We ran r2SCAN meta-GGA on Ca₂NiIr₃Sn₄ (P-4m2, tetragonal) and found that its tin 5p occupation number per atom is 2.9 and its centre of gravity of the occupied Sn 5p states with respect to the Fermi energy is -3.53 eV.
When Ag₆Sn (R-3m, rhombohedral) is calculated with r2SCAN meta-GGA, the free-carrier plasma energy without interband screening is 7.21 eV, the smallest principal Drude plasma energy ħω_p is 7.04 eV, the plasmonic quality factor −ε_1/ε_2 at 633 nm is 1.0, the solar absorptance of an opaque sample is 25 %, the daylight transmission at 10 nm thickness is 33 % and the spectral width of the hyperbolic regime is 0.00 eV.
When Ti₃AuGa₂ (P4/mmm, tetragonal) is calculated with r2SCAN meta-GGA, the Fermi-level DOS projected onto Ti 3d orbitals (per eV per Ti atom) is 1.14, the Fermi-level DOS projected onto Au 5d orbitals (per eV per Au atom) is 0.15, the Fermi-level DOS projected onto Ga 4s orbitals (per eV per Ga atom) is 0.016 and the Fermi-level DOS projected onto Ga 4p orbitals (per eV per Ga atom) is 0.16.
When hafnium oxysulfide (P4/nmm, tetragonal) is calculated with r2SCAN meta-GGA, the electron DOS effective mass is 0.42 m_e, the electron effective density of states (Nc) at 300 K is 6.9e+18 cm⁻³, the energy separation between the two lowest conduction bands is 1.10 eV, the hole eff. mass is 0.67 m_e, the density-of-states mass m_d* for holes is 1.2 m_e and the N_V (300 K) is 3.4e+19 cm⁻³.